amorphous In-Ga-Zn oxide (In:Ga:Zn = 2:1:1), O atom (bonded to 1 In and 2 Ga at 1.85 to 2.16 Å), defect-free, quenched sample 5 / HSE06 on r2SCAN geometries (remark: such values missed their lab check; a learned potential made the glass; the sign means little, as η is near 1) / C_Q (e²qQ/h) of ¹⁷O: 5.41 MHz
amorphous In-Ga-Zn oxide (In:Ga:Zn = 1:1:4), O atom (bonded to 3 In and 1 Zn; 3.87 Å from the defect) at interstitial H (charge -1; as H on metal; nearest metals In at 1.8 Å, Ga at 2.4 Å, Zn at 2.6 Å, Zn at 2.7 Å and Ga at 3.3 Å) / LAK on r2SCAN geometries (remark: such values missed their lab check; a learned potential made the glass; usually not the lowest form at this charge) / C_Q (e²qQ/h) of ¹⁷O: 2.11 MHz
amorphous InGaZnO4, O atom (neighbours Ga at 1.94 Å (which has 6 O), Ga at 1.96 Å (5 O), Ga at 1.97 Å (5 O), Zn at 2.25 Å (4 O); 3.95 Å from the defect) at interstitial H (charge -1; as H on metal; nearest metals Ga at 1.7 Å, Zn at 1.7 Å, Ga at 3.0 Å, In at 3.3 Å and Ga at 3.4 Å) / HSE06 on r2SCAN geometries (remark: such values missed their lab check; a learned potential made the glass; the structure isn't a minimum in HSE06; usually not the lowest form at this charge) / C_Q (e²qQ/h) of ¹⁷O: -1.53 MHz / quadrupolar asymmetry: 0.54
amorphous oxide with a metal composition of In:Ga:Zn = 1:2:1, O atom (bonded to 1 In, 2 Ga and 1 Zn at 2.00 to 2.10 Å), melt-quench model no. 1, without defects / r2SCAN (remark: such values missed their lab check; a learned potential made the glass; the sign means little, as η is near 1) / C_Q (e²qQ/h) of ¹⁷O: 2.47 MHz / quadrupolar asymmetry: 0.99
amorphous oxide with a metal composition of In:Ga:Zn = 1:3:2, O atom (bonded to 2 Ga; to 2 Ga and 1 Zn without the defect; 1.47 Å from the defect) at interstitial H (charge -1; as a hydroxyl; nearest metals Zn at 2.2 Å, Ga at 2.5 Å, Ga at 2.7 Å, In at 2.8 Å and Ga at 3.0 Å) / LAK on r2SCAN geometries (remark: such values missed their lab check; a learned potential made the glass; it may ionize in a larger cell; metals trap two of the electrons, and in HSE06 such forms are almost never as stable as charge +1; includes a lasting rearrangement of the glass; the sign means little, as η is near 1) / C_Q (e²qQ/h) of ¹⁷O: -4.49 MHz
amorphous In-Ga-Zn oxide (In:Ga:Zn = 10:1:1), O atom (bonded to 2 In and 1 Ga; 2.96 Å from the defect) at interstitial H (charge -1; as H on metal; nearest metals In at 1.8 Å, In at 1.8 Å, In at 3.2 Å, In at 3.3 Å and In at 3.5 Å) / r2SCAN (remark: such values missed their lab check; a learned potential made the glass; usually not the lowest form at this charge; includes a lasting rearrangement of the glass) / C_Q (e²qQ/h) of ¹⁷O: 4.18 MHz / quadrupolar asymmetry: 0.45
a-GaZnO (Ga:Zn = 2:1), O atom (bonded to 3 Ga; to 3 Ga and 1 Zn without the defect; 2.99 Å from the defect) at interstitial H (charge -1; as a hydroxyl; nearest metals Zn at 2.4 Å, Zn at 2.5 Å, Zn at 2.6 Å, Zn at 2.8 Å and Ga at 2.8 Å) / LAK on r2SCAN geometries (remark: such values missed their lab check; a learned potential made the glass; metals trap two of the electrons, and in HSE06 such forms are almost never as stable as charge +1; includes a lasting rearrangement of the glass) / C_Q (e²qQ/h) of ¹⁷O: 3.46 MHz
amorphous In-Ga-Zn oxide (In:Ga:Zn = 1:1:2), O atom (bonded to 1 In and 3 Zn; 3.22 Å from the defect) at an O vacancy holding one H (charge +1; as H on metal; the missing O was bonded to 1 Ga and 2 Zn; nearest metals Zn at 1.7 Å, Zn at 1.8 Å, Ga at 2.6 Å, Zn at 3.1 Å and Ga at 3.2 Å) / r2SCAN (remark: such values missed their lab check; a learned potential made the glass) / C_Q (e²qQ/h) of ¹⁷O: -3.08 MHz / quadrupolar asymmetry: 0.61